Compound	Symmetry	Method	Ce 4f orbital occupancy per atom	Cerium 4f band centre (filled states only, valence band top at zero) [eV]	S 3p orbital occupancy per atom	Sulfur 3p band centre (filled states only, valence band top at zero) [eV]
TlCeAgS₃	Cmcm, no. 63	r²SCAN+rVV10	1.0	-1.06	4.5	-2.24